Q: What does hybrid DFT (HSE06) give for P incorporated on the Si sublattice paired with P incorporated on the Si sublattice in beta-silicon nitride (N↑ − N↓ equivalent to 0 μB at q = +2 and 1 μB at q = +1) (remark: one charge is never the lowest (negative U); the pair isn't bound at some charges; such energies were too low in their lab check)?
A: The vertical transition energy for radiative electron capture, initial charge state +2 is 1.14 eV, the vertical defect-to-conduction-band transition energy, initial charge +1 is 4.31 eV, the vertical optical emission energy, defect to valence band, charge +1 before capture is 1.45 eV and the E_abs for hole photoemission to the valence band from q = +2 (vertical) is 4.62 eV.

Task: estimate the DFT (r2SCAN) result for S incorporated on the O sublattice paired with the O vacancy in monoclinic gallium oxide (at O sites with 3 Ga neighbors (average 1.91 Å) and 4 Ga neighbors (average 2.01 Å), spin moment 1 μB in the +3 charge state and 0 μB in the +2 charge state) (remark: one charge is never the lowest (negative U); the same atoms are lower as another defect; the pair isn't bound at some charges; one charge would lose its carrier to a band; such energies were too low in their lab check).
Answer: vertical transition energy for radiative electron capture, initial charge state +3 2.11 eV

Q: What does DFT (r2SCAN) give for Ta incorporated on the Ga sublattice in CuAu-I ordered In0.5Ga0.5As (P-4m2, #115) (N↑ − N↓ equivalent to 0 μB at q = +2 and 1 μB at q = +1) (remark: such energies were too low in their lab check)?
A: The vertical transition energy for radiative electron capture, initial charge state +2 is 0.17 eV and the E_abs for hole photoemission to the valence band from q = +2 (vertical) is 0.13 eV.

Task: estimate the hybrid DFT (HSE06) result for Ca on Hf's site next to a vacancy of O in monoclinic HfO2 (P21/c) (on the O site with 3 Hf neighbours at a mean 2.08 Å, net spin 0 μB at charge +2 and 1 μB at charge +1, in a metastable form at charge +1) (remark: one charge is never the lowest (negative U); the host also self-traps holes; such energies were too low in their lab check).
Answer: vertical optical emission energy, defect to valence band, charge +1 before capture 2.72 eV and E_abs for hole photoemission to the valence band from q = +2 (vertical) 5.04 eV

Task: estimate the HISS result for a Ga antisite on the Zn site paired with the Zn vacancy in IGZO (P2/m, #10) (cation-ordered structure, total magnetic moment 1 μB for q = +2 and 0 μB for q = +1) (remark: one charge is never the lowest (negative U); such values missed their lab check).
Answer: vertical transition energy for radiative electron capture, initial charge state +2 0.76 eV, vertical defect-to-conduction-band transition energy, initial charge +1 4.04 eV and E_abs for hole photoemission to the valence band from q = +2 (vertical) 3.29 eV

Q: What does DD-r2SCAN give for Ga incorporated on the Al sublattice paired with the O vacancy in sapphire (alumina) (N↑ − N↓ equivalent to 0 μB at q = 0 and 1 μB at q = -1) (remark: such values missed their lab check)?
A: The vertical transition energy for radiative electron capture, initial charge state 0 is 0.25 eV, the vertical defect-to-conduction-band transition energy, initial charge -1 is 3.63 eV, the vertical optical emission energy, defect to valence band, charge -1 before capture is 6.52 eV and the E_abs for hole photoemission to the valence band from q = 0 (vertical) is 9.90 eV.

Task: estimate the DFT (r2SCAN) result for Cu on Sn's site in rutile SnO2 (P42/mnm) (net spin 3 μB at charge 0 and 2 μB at charge -1) (remark: the spin is unsure; such energies were too low in their lab check).
Answer: vertical transition energy for radiative electron capture, initial charge state 0 1.22 eV and E_abs for hole photoemission to the valence band from q = 0 (vertical) 0.55 eV

Task: estimate the HISS result for Ge incorporated on the Hf sublattice in hafnium silicate (I41/amd, #141) (N↑ − N↓ equivalent to 1 μB at q = -1 and 0 μB at q = -2) (remark: one charge is never the lowest (negative U); such values missed their lab check).
Answer: vertical transition energy for radiative electron capture, initial charge state -1 1.99 eV, vertical defect-to-conduction-band transition energy, initial charge -2 5.19 eV, vertical optical emission energy, defect to valence band, charge -2 before capture 3.02 eV and E_abs for hole photoemission to the valence band from q = -1 (vertical) 6.22 eV

Q: What does DFT (r2SCAN) give for Au incorporated on the Ti sublattice in rutile (titanium dioxide) (N↑ − N↓ equivalent to 0 μB at q = -1 and 1 μB at q = -2) (remark: depends on the cell's size; the host also self-traps holes; a lower state was found; such energies were too low in their lab check)?
A: The vertical optical emission energy, defect to valence band, charge -2 before capture is 0.75 eV.

Task: estimate the DFT (r2SCAN) result for Pt at a substitutional site paired with an interstitial F atom in diamond cubic silicon (total magnetic moment 0 μB for q = +1 and 1 μB for q = 0, metastable configuration at q = 0) (remark: it has rearranged away from the named sites; such energies were too low in their lab check).
Answer: vertical transition energy for radiative electron capture, initial charge state +1 0.12 eV, vertical defect-to-conduction-band transition energy, initial charge 0 0.22 eV, vertical optical emission energy, defect to valence band, charge 0 before capture 0.56 eV and E_abs for hole photoemission to the valence band from q = +1 (vertical) 0.66 eV

Q: What does hybrid DFT (HSE06) give for F incorporated on the O sublattice in ordered Hf0.5Zr0.5O2 (Pc, #7) (at an O site coordinated by 1 Hf and 2 Zr (mean distance 2.11 Å), magnetic moment 0 μB in charge state +1 and 1 μB in charge state 0, metastable configuration in charge state +1) (remark: the host also self-traps holes; such energies were too low in their lab check)?
A: The vertical optical emission energy, defect to valence band, charge 0 before capture is 4.23 eV.

Task: estimate the hybrid DFT (HSE06) result for a vacancy of Ga in zinc-blende GaSb (F-43m) (net spin 2 μB at charge -1 and 1 μB at charge -2) (remark: the spin is unsure; such energies were too low in their lab check).
Answer: vertical transition energy for radiative electron capture, initial charge state -1 0.39 eV, vertical defect-to-conduction-band transition energy, initial charge -2 0.52 eV, vertical optical emission energy, defect to valence band, charge -2 before capture 0.24 eV and E_abs for hole photoemission to the valence band from q = -1 (vertical) 0.38 eV